First-principles data

We ran RPBE//r2SCAN+rVV10 on the reaction SiH2* → Si* + H2(g) (elimination from an adsorbed fragment; the group's H leaves with one of its own H atoms) bridging the two atoms of one dimer (Si and Si) on otherwise bare Si(001)-(2×1) (periodic surface cell, 2.36 nm²) (remark: not checked against measurements; a higher saddle may lie on the way) and found that its E_act, greatest rise from an energy minimum to a first-order saddle point is 1.59 eV and its back-reaction barrier (largest minimum-to-saddle climb) is 0.25 eV.
We ran HISS on H_i defect in amorphous Ga-Sn oxide, cation ratio Ga:Sn = 1:1 (over 12 sampled electron-trap-capable sites, E_C − E_F = 0 eV) (remark: a learned potential made the glass; not checked against measurements) and found that its proportion of sites with equilibrium charge state +1 is 83 % and its proportion of sites with equilibrium charge state -1 is 17 %.
When the bond scission of adsorbed Mo(CO)3 that gives Mo(CO)2* and CO* on the Si-terminated (110) surface of Mo5Si3 is calculated with harmonic transition-state theory on RPBE//rev-vdW-DF2 (remark: the saddle has no imaginary mode on a rigid slab; the barrier may be too low, as DFT didn't follow the whole path), the log10 of the forward rate coefficient in s⁻¹ at 200 °C is -2.0, the log10 of the forward rate coefficient in s⁻¹ at 300 °C is 0.7, the log10 of the forward rate coefficient in s⁻¹ at 400 °C is 2.6 and the common logarithm of the rate constant of the back reaction in s⁻¹ per site, at 300 °C and unit coverages is 0.1.
When an O atom (bonded to 1 Si at 1.66 Å and 1 Ta at 1.92 Å with an angle of 141°; 2.7 Å from the defect's centre; 2.2 Å into the amorphous SiO2 from the electrode's outer plane) at interstitial N (2.0 Å into the amorphous SiO2 from the electrode's outer plane) in a stack of TaN(001)/a-SiO2/TaN(001) stack with 4.0 extra O atoms per nm² is calculated with PBEsol ΔSCF on r2SCAN geometries (remark: atoms' shifts narrowly missed their lab check; one small model of the interface; atoms move off their sites; the oxide's binding energies are probably too high), the O 1s BE (vs. E_F, calibrated to one measured line) is 530.73 eV.
We ran optB86b-vdW on r2SCAN geometries on vacancy-assisted Cd migration in hafnium nitride (HfN) in Fm-3m, No. 225 (on the N sublattice, in a pair with one N vacancy) (remark: not checked against measurements) and found that its vacancy–solute binding energy, positive for attraction is 0.28 eV.
We ran GGA-PBEsol on a lone Mo atom adsorbed on Ti(0001) with both in-plane lattice constants expanded by 3% (remark: functionals disagree on its spin) and found that its shortest distance to an Ti atom at the most stable adsorption site is 2.35 Å, its height above the topmost atom of the clean surface at the most stable adsorption site is 1.49 Å and its adatom local spin magnetic moment, magnitude, by Hirshfeld analysis at the energetically most favourable site is 0.00 μ_B.
We ran RPBE on a single Al adatom on Ni(111) under 1.5% of biaxial compression and found that its shortest interatomic distance to Ni at the top of the lowest hopping barrier is 2.31 Å, its height h at the TS of the most favorable hop, above the top atom of the clean surface is 1.87 Å, its net atomic charge from Bader analysis at the saddle of the easiest hop is 0.94 e and its absolute Hirshfeld spin moment of the adatom at the saddle point of the easiest hop is 0.11 μ_B.
We ran r²SCAN on vanadium on the Si site in niobium silicide (NbSi2) in P6_222, No. 180 and found that its q_Bader(V) is 0.71 e, its V magnetic moment is 0 μ_B, its V_rel is 2.9 Å³, its minimum V-Si distance is 2.60 Å and its minimum V-Nb distance is 2.64 Å.